Calculated properties

Formula  Space group  Case  Functional  Result
elemental ruthenium  P6$_{3}$/mmc  Co solute atom at the (0001) surface, unreconstructed, with the B step (close-packed, with a triangular microfacet), on the vicinal (01-19) surface with terraces 10.5 Å wide on average, between A and B steps in turn, one Co per 8.1 Å of step, with Co in place of a top-layer Ru atom in the terrace's middle  LDA on rescaled PBEsol geometries  magnetic moment on the Co atom 0.6 μB
copper  Fm$\bar{3}$m  Co solute atom at the (100) surface, unreconstructed, with the step along [011], on the vicinal (9 -1 1) surface with terraces 11.4 Å wide, one Co per 7.6 Å of step, with Co in place of a step-edge Cu atom  RPBE on rescaled PBEsol geometries  magnetic moment on the Co atom 1.8 μB
trinickel silicide  Pm$\bar{3}$m  cobalt diffusing by the vacancy mechanism, on Ni's site, paired with a vacancy of Ni  PBEsol on r2SCAN geometries  magnetic moment of Co at the transition state 0.3 μB